Computed values

- otherwise Cl-passivated Si(001)-2×1 surface, reaction BH3(g) → BH2* + H* (dissociative adsorption) at the two atoms of one dimer (bare Si and bare Si), cell cross-section 2.36 nm² parallel to the surface: r²SCAN+rVV10 zero-point correction to the reaction energy (from the separated reactants to the product) 0.07 eV
- (100)-(2×1) Si₀.₅Ge₀.₅ with one H on each dimer atom, etch step (*Ge)2(*SiH)GeH + H(g) → (*Ge)2GeH2 + *SiH• (H• breaking the Ge-Si dimer bond, from the Ge side), simulation cell with a 1.22 nm² cross-section parallel to the surface: r²SCAN+rVV10 (remark: one random arrangement of the alloy) zero-point correction to the reaction energy (from the separated reactants to the product) 0.17 eV